Simulation summary

| formula | case | theory | remark | transition level above valence band of Si (+1/0) [eV] |
|---|---|---|---|---|
| SiO₂ on a Si(111) substrate | Si dangling bond (backed by three Si, a centre of the Pb family) near the interface, located in Si, interface 2 at a distance of 0.8 Å | TASK | one site in one model; one charge is only metastable; the same calculation in HSE06 failed its lab check | -0.28 |